Calculated properties

Within r²SCAN on r²SCAN+rVV10 geometries, an O atom (bonded to C and Ti; one of 4 alike) of intact adsorbed Ti(OMe)4 on Si(100)-(2×1) slab with one OH at the same end of every dimer in a row and one H at the opposite end (coverage 0.85 per nm²) (remark: the surface is metastable, as it has a lower form; at best metastable, as a reacted form is lower) is found to have a ground-state Bader charge of O of -1.15 e, a net Bader charge of the core-ionized oxygen atom, core-hole charge included of -0.69 e, an extra electrons in the adsorbate's Bader volumes with the core hole relative to the ground state (overestimate of charge transfer) of 0.08 and a peak-to-peak variation of the initial-state oxygen 1s shift among like atoms of 0.32 eV.
an N vacancy with added H near the interface of h-BN on monolayer MoS2 (1.8 Å into the h-BN from interface 1) was studied in r²SCAN+rVV10 (remark: one site in one model; includes a wider rearrangement of the stack; its depth differs with its charge; not checked against measurements), where its reaction energy for passivation exchanging atoms with gas-phase H2, Fermi level at mid-gap of monolayer MoS2, exothermic negative equals 0.12 eV.
A complex of a F interstitial defect and C on the Si site in 4H-SiC [P63mc, hexagonal] (on the hexagonal site of Si, net spin 1 μB at charge 0 and 0 μB at charge -1, in a metastable form at charge -1) was studied in DD-r²SCAN (remark: one charge is never the lowest (negative U); the pair isn't bound at some charges), where its generalized coordinate change ΔQ, charge states 0/-1 equals 2.39 amu^½ Å and its largest atom displacement on changing charge state, 0/-1 equals 0.38 Å.
O at a subsurface interstitial site of Ru(10-10) (the most weakly bound atom of an adsorbed layer of 10.1 O atoms/nm² (7 per cell), with the others left on the surface, most stable site up to 2.15 Å deep) was studied in rev-vdW-DF2, where its height of the oxygen atom over the uppermost atoms of the pristine surface equals -0.57 Å, its distance from the oxygen atom to its nearest ruthenium neighbor equals 1.90 Å, its distance from the O atom to its nearest O neighbor equals 2.33 Å, its minimum separation between this O and the remaining O adatoms equals 2.33 Å and its AIM atomic charge q_O equals -0.92 e.
Within r²SCAN on r²SCAN+rVV10 geometries, a surface N atom (bonded to 2 Si, and to C of the adsorbate; 0.3 Å below the adsorbate-free surface's top heavy atom) beside intact adsorbed C2H4 on pristine β-Si3N4(0001) (coverage 0.67 per nm²) (remark: the surface is metastable, as it has a lower form) is found to have a ground-state Bader charge of N of -1.95 e and a net Bader charge of the core-ionized nitrogen atom, core-hole charge included of -1.54 e.
An O atom (of a hydroxyl; neighbours Zn at 1.96 Å (which has 4 O), Zn at 2.00 Å (5 O), In at 2.29 Å (6 O); H at 1.020 Å; 1.02 Å from the defect) at interstitial H (charge +1; as a hydroxyl; nearest metals Zn at 2.4 Å, Zn at 2.4 Å, Zn at 2.5 Å, In at 2.7 Å and Zn at 2.8 Å) in amorphous In-Ga-Zn-O (In:Ga:Zn = 1:1:2) was studied in LAK on r²SCAN geometries (remark: such values missed their lab check; a learned potential made the glass; includes a lasting rearrangement of the glass), where its C_Q(¹⁷O) equals -3.74 MHz and its ηQ equals 0.63.
Within r²SCAN+rVV10 on r²SCAN geometries, an Ir atom dissolved interstitially in amorphous SnO2 (charge -1, Fermi level at mid-gap, mean over cells' lowest sites) (remark: not checked against measurements; a learned potential made the glass; charge or spin leaves the guest in some cells) is found to have an insertion energy relative to bulk Ir of 1.93 eV and a solution energy relative to a free iridium atom of -5.65 eV.
The band of the symmetric La-O stretch of OH bonded to Hf and two La (one mode per cell) at the reacting site after the step O-H* + O-HfCl3* → (O)2HfCl2* + HCl (earlier: HfCl4 binds at O-H and loses Cl as HCl) on hydroxylated hexagonal La2O3(0001), with 10.0 OH per nm² (1.2 nm² cell) was studied in GGA-PBEsol (remark: one of several forms of this termination; the product may have lower forms), where its mean bond distance of the stretching bonds equals 2.447 Å.
the gas-phase dissociative ionization e⁻ + Ga(NMe2)3 → Ga(NMe2)2 + NMe2⁺ (rearranged) + 2 e⁻ was studied in B2GP-PLYP-D3(BJ)//ωB97X-D3(BJ) (remark: not checked against measurements), where its Eth (thermochemical, 0 K) equals 8.94 eV.
Within LAK on r²SCAN geometries, an In atom (neighbours O at 2.04, 2.15, 2.18, 2.20, 2.24 and 2.36 Å; nearest metal Ga at 2.92 Å; 3.67 Å from the defect) at an O vacancy (charge +1; the missing O was bonded to 3 Ga; nearest metals Ga at 2.1 Å, Ga at 2.5 Å, Ga at 2.6 Å, Zn at 2.7 Å and Ga at 3.5 Å) in amorphous In-Ga-Zn-O (In:Ga:Zn = 1:3:2) (remark: a learned potential made the glass; this form is never the stable one in HSE06) is found to have a s-projected atomic spin population (PAW sphere) of 0.002 electrons, a p-projected spin density integrated over the atomic PAW sphere of 0.002 electrons and an atomic d spin population ρd within the PAW radius of 0.001 electrons.
The reaction Si-O + HBr → Si-Br + H-O of one molecule with one Si-O bond in SiOₓ (amorphous, x = 1.75, cell formula Si40O70) (at one 1.63 Å bond picked as typical, with the attacked Si bonded to 3 O and 1 Si, and the leaving O to 2 Si at an angle of 147° to the bond) was studied in PBE0-D3(BJ) on r²SCAN+rVV10 geometries (remark: the glass is a bond-switching model), where its calculated gamma-point energy gap of the simulation cell before exposure to the molecule equals 6.37 eV and its calculated zone-center band gap of the supercell with the intact molecule next to the reaction site equals 6.39 eV.
the aqueous oxidation of the Si-Ge bond of SiH2-Ge on an edge of a ten-atom cage cut from silicon and capped with H, as on a (100) face, with Si elsewhere (a cluster model of SiGe) by H2O2 (3 further explicit waters, etchant at 1 mol/L, multistep oxidation) was studied in LC-ωPBE-D3(BJ)/SMD//B3LYP-D4 (remark: this method missed its lab check), where its ΔG of the reactant complex vs. separated reactants (25 °C) equals 25.4 kJ/mol, its Gibbs energy of the addition intermediate at 25 °C measured from the isolated reactants equals 109.1 kJ/mol, its TS2 Gibbs energy relative to the reactant asymptote, Ge-O forming, Si-Ge breaking, O-O breaking, 2 H transfers, 25 °C equals 130.1 kJ/mol and its ΔG(separated reactants → product complex) at 25 °C equals -368.6 kJ/mol.
A gain peak (mostly the O-H stretch of weakly hydrogen-bonded OH bonded to Si) in the infrared difference spectrum (after less before, reacting groups only, field normal to the surface, 20 cm-1 line width) of the step O-HfCl3* + H2Se → O-HfCl2(SeH)* + HCl (earlier: HfCl4 binds at O-H and loses Cl as HCl) on low-cristobalite SiO2(101) (single-silanol coverage: 4.9 nm⁻²) (1.6 nm² cell) was studied in r²SCAN+rVV10 (remark: not checked against measurements; the product may have lower forms), where its ΔIIR gained per cell (equal-height single line) equals 220 km/mol.
Within r²SCAN, Sb interstitial migration in NiSi2 [Fm-3m, cubic] (remark: not checked against measurements) is found to have a migration barrier in all three dimensions of 1.69 eV and a transition-state solution energy of Sb, highest saddle, vs. elemental bulk Sb of 8.17 eV.
S on O's site next to S on O's site in beta-Ga2O3 [C2/m] (charge +1, spin 1/2, on the O site with 3 Ga at a mean 1.91 Å and the O site with 3 Ga at a mean 1.91 Å, about Ci symmetry, nucleus: O with 3 Ga at 1.84 to 1.93 Å, 3.15 Å from the atom with the most spin, mean of 2 alike) was studied in HSE (remark: this charge is never the stable one), where its p-projected spin magnetization within the atom's PAW sphere equals 0.021 electrons.
Within LC-ωPBE-D3(BJ)/SMD//B3LYP-D4, the aqueous cleavage of the Cd-S bond of Cd(OH)(H2O)2-SH (a cluster model of CdS) by OH⁻ (3 further explicit waters, etchant at 1 mol/L, hydrolysis) (remark: this method missed its lab check; includes the metal's uptake of water; the metal may hold too few waters) is found to have a ΔG of the reactant complex vs. separated reactants (25 °C) of -9.4 kJ/mol, a ΔGTS vs. isolated reactants (Cd–O formation + Cd–S scission, T = 25 °C) of 50.4 kJ/mol and a ΔG(separated reactants → product complex) at 25 °C of 43.4 kJ/mol.
A Cl atom (bonded to Al, and to Al of the surface; Cl-Al 2.28 Å, Cl-surface Al 2.29 Å) of intact adsorbed AlCl3 on clean a-Al2O3 slab (coverage 0.90 per nm²) was studied in PBEsol ΔSCF on r²SCAN+rVV10 geometries (remark: its lab check passed, but had no case like this; one small patch, and a learned potential made the glass; partly dissociated, with a bond stretched by over 18%; a bond of the surface opens), where its Cl 2p3/2 core-level binding energy (CLBE, from the surface's pre-adsorption vacuum level, aligned to one measured peak) equals 205.91 eV.
An O atom (bonded to 2 Ga and 1 Zn; 2.78 Å from the defect) at an O vacancy holding one H (charge +1; as H on metal; the missing O was bonded to 2 Ga and 1 Zn; nearest metals Ga at 1.7 Å, Zn at 2.0 Å, Ga at 2.5 Å, Zn at 2.9 Å and Ga at 3.1 Å) in amorphous Ga-Zn mixed oxide with a molar Ga-to-Zn ratio of 2:1 was studied in HSE06 on r²SCAN geometries (remark: such values missed their lab check; a learned potential made the glass; includes a lasting rearrangement of the glass), where its C_Q(¹⁷O) equals 5.34 MHz.
decomposition of adsorbed Ti(HI)(NH)I3 to adsorbed Ti(NH)I3 and adsorbed HI on N/Ti-terminated TiN(100) was studied in harmonic transition-state theory on rev-vdW-DF2 (remark: this method missed its lab check on barriers; a lower minimum than the products' lies just after the saddle), where its log10 of the backward rate constant in site⁻¹ s⁻¹ at 300 °C and unit coverages equals 11.4.
wurtzite GaN with Zn on 8.33% of the cation sites and Ti on 8.33% of the cation sites ((0001) film at +2% biaxial strain, one quasi-random Ga40Zn4Ti4N48 cell, uniform polarization reversal through the layered hexagonal structure) was studied in LDA (remark: not checked against measurements), where its activation barrier for ferroelectric switching equals 365.0 meV per formula unit, its total energy change on polarization reversal with the dopant configuration frozen equals 0.5 meV per formula unit and its Ps = ΔP/2 along the c axis equals 126.2 μC cm⁻².
Within r²SCAN on HSE06 geometries, Al on Si's site next to interstitial H in HfSiO4 [I41/amd] (charge +1, spin 1/2, about C1 symmetry, nucleus: O with 1 Si at 1.64 Å and 2 Hf at 2.17 to 2.31 Å, 2.77 Å from the atom with the most spin) (remark: in a test radical the isotropic part was over 25% off the all-electron value) is found to have a ¹⁷O isotropic hyperfine coupling constant of -5.85 MHz and an anisotropic part b of the ¹⁷O hyperfine interaction (A∥ = a_iso + 2b) of -5.88 MHz.
the GaS/GaS bilayer at 0° twist with its top layer translated halfway from AbbA BccB to AbbA CaaC registry (under a vertical pressure of 2 GPa, sites lettered from the bottom, anions in capitals) was studied in HSE06-D3(BJ) on r²SCAN+rVV10 geometries (remark: not checked against measurements; sensitive to the layer spacing, which this method didn't relax), where its energy/enthalpy difference from AbbA BccB stacking equals 32.98 meV per unit cell.
A Cl interstitial defect in ordered AlSb0.125As0.875 [F-43m, cubic] (an ordered alloy) was studied in DD-RSH-CAM, where its nearest-neighbour Cl–Al distance, charge state +1 equals 2.20 Å and its nearest-neighbour Cl–Al distance, charge state -1 equals 2.44 Å.
Within PBEsol ΔSCF on HSE06 geometries, an added F atom (bonded to 1 Al at 1.92 Å and 1 Ge at 2.02 Å with an angle of 126°; 0.4 Å into the amorphous Al2O3 from the interface) at a Ge dangling bond (backed by three Ge) with added F (charge 0; 0.1 Å into the amorphous Al2O3 from the interface) in a stack of Al2O3/Ge(001) (remark: atoms' shifts narrowly missed their lab check; one small model of the interface; includes a wider rearrangement of the stack) is found to have a F 1s peak position in binding energy (zero at the Ge VBM, one-point experimental calibration) of 684.42 eV.